First-principles data

r²SCAN+SOC predicts that the neutral titanium vacancy (3-fold site) in hexagonal Ti₃PtC₂ (P6₃/mmc, no. 194) (48-atom supercell) has a density of states within about 0.4 eV of the Fermi level of 0.484 states/eV per atom. DFT (r2SCAN) predicts that orthorhombic Y₆Rh₂Al₅InGe₄ (Amm2, no. 38) has a density of states within about 0.4 eV of the Fermi level of 0.292 states/eV per atom and an energy of mixing from Y3RhAl3Ge2 and Y3RhIn3Ge2 in the P-62m structure of 1.617 meV/atom. r²SCAN-L predicts that phosphorus at the arsenic position in rhombohedral CaTaAs₂ (R3̄m, no. 166) (1 out of 14) has a density of states within about 0.4 eV of the Fermi level of 0.435 states/eV per atom. AM05 predicts that a neutral B interstitial in Sn4As3S (Cmmm) (32-atom cell) has a density of states within about 0.4 eV of the Fermi level of 0.384 states/eV per atom.